Compound  System  Method  Remark  +1/-1 trap level above the In0.5Ga0.5As valence band edge [eV]
missing As atom near the interface of an Al2O3 film on In0.5Ga0.5As(110)  0.6 Å into the In0.5Ga0.5As from interface 1, the upper (110) face of In0.5Ga0.5As against Al2O3, at a site bonded to 1 Al + 2 Ga + 1 In  HISS  one site in one model; includes a wider rearrangement of the stack; not converged with the cell's size; the same calculation in HSE06 missed its lab check  0.53